Computed values

r2SCAN+rVV10 gives a neutral H interstitial in Rb2CoNi2S4 (Fmmm) (36-atom cell) a net spin moment of the cell of 3 μB and a largest spin moment on one atom of 1.072 μB.
r2SCAN meta-GGA predicts that neutral Vac_Mo (next to 1 S, 2 Se and 3 Te) in a sheet of ordered MoS0.5Se0.5Te (periodic cell with 36 atoms) has a net spin moment of the cell of 2 μB and a largest spin moment on one atom of 0.401 μB.
MGGAC gives Fe3Ge (Fm-3m) (remark: doubtful) a net spin moment of the cell of 29.76 μB.
DFT (PBEsol) gives neutral Vac_Ga (next to 3 As and 1 P) in Ga3Al3PAs5 (Pm, monoclinic) (periodic cell with 24 atoms) (remark: doubtful) a net spin moment of the cell of 0.137 μB and a largest spin moment on one atom of 0.032 μB.
MVS gives Ge substituting for O (site 3 of 3) in CaV2O6 (C2/m) (1 in 18) a net spin moment of the cell of 3.989 μB.
r2SCAN meta-GGA predicts that Pr_La (site 1 of 2) in triclinic La2W2O9 (1 in every 4 substituted) (remark: doubtful) has a net spin moment of the cell of 2 μB and a largest spin moment on one atom of 1.840 μB.
DFT (PBEsol) gives neutral Vac_Bi in CdBiS2Cl (C2/m, monoclinic) (periodic cell with 30 atoms) (remark: doubtful: the moment doesn't fit the electron count, so bands are partly filled on this k-mesh) a net spin moment of the cell of 2.714 μB and a largest spin moment on one atom of 0.679 μB.
r2SCAN meta-GGA predicts that Ti_V in NaCaVO4 (Cmcm, orthorhombic) (1 in every 4 substituted) (remark: doubtful) has a net spin moment of the cell of 1 μB and a largest spin moment on one atom of 0.318 μB.
DFT (PBEsol) gives Mn substituting for Sc in Ra2ScCuO4 (P4/mmm) (1 in 4) a net spin moment of the cell of 4 μB and a largest spin moment on one atom of 3.256 μB.
r2SCAN+D3(BJ)-ATM gives Sn_Bi in BiTaO4 (Pnc2, orthorhombic) (1 in every 4 substituted) a net spin moment of the cell of 1 μB and a largest spin moment on one atom of 0.209 μB.
r2SCAN+rVV10 predicts that P_O in Ba3NiN2O (P4/mmm, tetragonal) (1 in every 4 substituted) has a net spin moment of the cell of 7 μB and a largest spin moment on one atom of 0.989 μB.
HSE06 hybrid DFT predicts that Na substituting for Mo in VMoO5 (P4/n) (1 in 4) has a net spin moment of the cell of 1 μB and a largest spin moment on one atom of 0.148 μB.
r2SCAN+D4 predicts that a neutral Al vacancy (site 2 of 3) in In3GaAl3N7 (R3m) (42-atom cell) (remark: doubtful: the moment doesn't fit the electron count, so bands are partly filled on this k-mesh) has a net spin moment of the cell of 2.777 μB and a largest spin moment on one atom of 0.647 μB.
DD-RSH-CAM gives neutral Vac_Ag in CsAgO (I4/mmm, tetragonal) (periodic cell with 36 atoms) a net spin moment of the cell of 1 μB.
N12 gives F substituting for O (3-fold site) in orthorhombic CuGeO3 (Pmma) (1 in 18) (remark: not the ground state; doubtful: the moment doesn't fit the electron count, so bands are partly filled on this k-mesh) a net spin moment of the cell of 4.343 μB and a largest spin moment on one atom of 0.560 μB.
HSE06 hybrid DFT gives neutral Ni_Gd in GdNi2O4 (I41/a, tetragonal) (periodic cell with 28 atoms) a net spin moment of the cell of 28 μB and a largest spin moment on one atom of 6.953 μB.